Calculated properties

HgNi₄Th (F4̄3m, No. 216) by r²SCAN => formation enthalpy -0.3 eV atom⁻¹
AcLiSi (P6₃/mmc, No. 194) by r²SCAN => formation enthalpy -0.6 eV atom⁻¹
CsXeF2(BF4) (P3m1) by r²SCANh => formation enthalpy -2.3 eV atom⁻¹
Mg3V2O6 (C2/m) by r²SCAN+rVV10 => formation enthalpy -2.8 eV atom⁻¹
ordered CoI₀.₅Br₂.₅ (Fdd2, No. 43) by r²SCAN+rVV10 => formation enthalpy -0.4 eV atom⁻¹
TaTl₂CsS₄ (P4̄2₁c, No. 114) by r²SCAN => formation enthalpy -1.1 eV atom⁻¹
FeCa₄O₅ (R3̄m, No. 166) by r²SCAN+U+rVV10 => formation enthalpy -2.9 eV atom⁻¹
EuCe₂BaO₆ (Pmc2₁, No. 26) by r²SCAN => formation enthalpy -3.4 eV atom⁻¹